Computed values

When Mo4S4Se3Te (Pm) is calculated with rev-vdW-DF2, the energy of formation is -0.79 eV/atom.

When the (110) face of roquesite (CuInS2) (5.9 Å film) is calculated with MACE-MPA-0 (machine-learned potential), the surface energy is 0.41 J/m2.

When the (101) face of CuO (P4_2/mmc) (5.1 Å film) is calculated with rev-vdW-DF2, the work function is 5.81 eV. As measured, CuO (tenorite, C2/c) has a work function of 5.3 eV.

We ran PET-OMat-S+D3(BJ) (machine-learned potential) on the (10-10) face of InAlSe3 (R32) (3.9 Å film) and found that its surface energy is 0.24 J/m2.

We ran HSE06 on the (11-20) surface of wurtzite AlAs (P63mc) (8.1 Å film) and found that its computed band gap is 2.42 eV. When bulk AlAs (F-43m) is measured, the band gap is 2.16 eV (298 K).

When the (11-20) face of WAlN2 (P3m1) (5.9 Å film) is calculated with PBEsol, the surface energy is 1.52 J/m2.

We ran RPBE on YNbSi4 (Amm2) (remark: doubtful: it includes the strain energy of another functional's geometry) and found that its energy of formation is -0.45 eV/atom.

When a 2D sheet of Sn2SSe3 (Pm) (1 layer) is calculated with PET-MAD-S 1.6+D3(BJ) (machine-learned potential), the energy of formation is -0.39 eV/atom.

When a neutral vacancy on the S sublattice in 2H-WS2 (24-atom cell) is calculated with rev-vdW-DF2, the mean outward shift of the defect site's first shell of neighbours is -0.044 Å and the largest shift of a host atom is 0.052 Å.

We ran EAM (force field) on the (010) surface of TiAl2 (Cmmm) (6.0 Å film) and found that its surface energy is 1.09 J/m2.

We ran TPSS on a neutral Pb vacancy in SrCa3Pb12 (Im-3m) (32-atom cell, from the pure elements) (remark: doubtful: it includes the strain energy of another functional's geometry) and found that its defect formation energy is 1.05 eV.

When AlOCl (Pmmn) is calculated with PBE+D3, the computed widest gap near the Fermi level is 5.834 eV and the computed gap between filled and empty levels is 5.834 eV.